{"compound": "sapphire (aluminium oxide)", "system": "(v_{O}–H_{i}) defect complex, charge 0, spin 1/2, about C1 symmetry, nucleus: Al with 5 O at 1.87 to 2.02 Å, with the most spin", "method": "HSE", "remark": "this charge is never the stable one; the isotropic part lacks core polarization", "principal ²⁷Al hyperfine value (smallest in size) [MHz]": 791, "principal ²⁷Al hyperfine value (middle in size) [MHz]": 791, "principal ²⁷Al hyperfine value (largest in size) [MHz]": 881}
{"compound": "aluminium nitride (AlN)", "system": "point defect v_{N}, charge -2, spin 1/2, about Cs symmetry, nucleus: Al with 3 N at 1.93 to 1.96 Å, 2.74 Å from the atom with the most spin", "method": "HSE", "remark": "rough, as it's sensitive to the k-mesh; the isotropic part lacks core polarization", "principal ²⁷Al hyperfine value (smallest in size) [MHz]": 24.0, "principal ²⁷Al hyperfine value (middle in size) [MHz]": 35.5, "principal ²⁷Al hyperfine value (largest in size) [MHz]": 40.9}
{"compound": "monoclinic hafnium dioxide", "system": "point defect Al_{Hf}, charge +1, spin 1, about C1 symmetry, nucleus: Al with 6 O at 1.84 to 2.10 Å, part of the defect, 2.1 Å from the atom with the most spin", "method": "HSE", "remark": "a lower, rearranged state exists; the isotropic part lacks core polarization", "principal ²⁷Al hyperfine value (smallest in size) [MHz]": -6.91, "principal ²⁷Al hyperfine value (middle in size) [MHz]": -7.87, "principal ²⁷Al hyperfine value (largest in size) [MHz]": -8.43}
{"compound": "hafnon (hafnium orthosilicate)", "system": "point defect Al_{Si}, charge 0, spin 1/2, about Cs symmetry, nucleus: Al with 4 O at 1.70 to 1.82 Å, part of the defect, 1.82 Å from the atom with the most spin", "method": "HSE", "remark": "a lower, rearranged state exists; the isotropic part lacks core polarization", "principal ²⁷Al hyperfine value (smallest in size) [MHz]": -18.7, "principal ²⁷Al hyperfine value (middle in size) [MHz]": -22.6, "principal ²⁷Al hyperfine value (largest in size) [MHz]": -23.6}